Computed values

Cu2MgSiSe4 (I-42m, no. 121) / HSE06 hybrid DFT / hole Fermi surface complexity factor (HSE06): 1.0 / smallest principal hole effective mass (HSE06): 0.78 mₑ / HSE06-calculated hole mass m_h along the highest-mass direction: 0.97 mₑ / minimum vertical separation between the two highest valence bands near the VBM (HSE06): 0.05 eV / assured N_v*K* for holes (HSE06): 1.0 / assured hole DOS mass m_dh calculated with the HSE06 hybrid functional: 0.82 mₑ
antifluorite beryllium carbide / HSE06 hybrid DFT / hole Fermi surface complexity factor (HSE06): 5.4 / smallest principal hole effective mass (HSE06): 0.44 mₑ / HSE06-calculated hole mass m_h along the highest-mass direction: 0.44 mₑ / minimum vertical separation between the two highest valence bands near the VBM (HSE06): 0.00 eV / assured N_v*K* for holes (HSE06): 5.4 / assured hole DOS mass m_dh calculated with the HSE06 hybrid functional: 1.33 mₑ
hexaindium heptasulfide (In6S7) (P2_1/m, no. 11) / HSE06 hybrid DFT / hole Fermi surface complexity factor (HSE06): 1.0 / smallest principal hole effective mass (HSE06): 0.35 mₑ / HSE06-calculated hole mass m_h along the highest-mass direction: 0.90 mₑ / minimum vertical separation between the two highest valence bands near the VBM (HSE06): 0.50 eV / assured N_v*K* for holes (HSE06): 1.0 / assured hole DOS mass m_dh calculated with the HSE06 hybrid functional: 0.52 mₑ
MgBe3Te4 (I-42m) / HSE06 hybrid DFT / hole Fermi surface complexity factor (HSE06): 1.0 / smallest principal hole effective mass (HSE06): 0.53 mₑ / HSE06-calculated hole mass m_h along the highest-mass direction: 0.56 mₑ / minimum vertical separation between the two highest valence bands near the VBM (HSE06): 0.04 eV / assured N_v*K* for holes (HSE06): 1.0 / assured hole DOS mass m_dh calculated with the HSE06 hybrid functional: 0.52 mₑ
MgCdBe2Te4 (I-42m, no. 121) / HSE06 hybrid DFT / hole Fermi surface complexity factor (HSE06): 0.8 / smallest principal hole effective mass (HSE06): 0.35 mₑ / HSE06-calculated hole mass m_h along the highest-mass direction: 0.68 mₑ / minimum vertical separation between the two highest valence bands near the VBM (HSE06): 0.18 eV / assured N_v*K* for holes (HSE06): 0.8 / assured hole DOS mass m_dh calculated with the HSE06 hybrid functional: 0.37 mₑ
AgHg2BS4 (Pmn21) / HSE06 hybrid DFT / hole Fermi surface complexity factor (HSE06): 1.7 / smallest principal hole effective mass (HSE06): 0.89 mₑ / HSE06-calculated hole mass m_h along the highest-mass direction: 1.44 mₑ / minimum vertical separation between the two highest valence bands near the VBM (HSE06): 0.02 eV / assured N_v*K* for holes (HSE06): 1.7 / assured hole DOS mass m_dh calculated with the HSE06 hybrid functional: 1.64 mₑ
Ag2SnCl4 (Fmm2, no. 42) / HSE06 hybrid DFT / hole Fermi surface complexity factor (HSE06): 1.2 / smallest principal hole effective mass (HSE06): 0.38 mₑ / HSE06-calculated hole mass m_h along the highest-mass direction: 1.53 mₑ / minimum vertical separation between the two highest valence bands near the VBM (HSE06): 0.62 eV / assured N_v*K* for holes (HSE06): 1.2 / assured hole DOS mass m_dh calculated with the HSE06 hybrid functional: 0.59 mₑ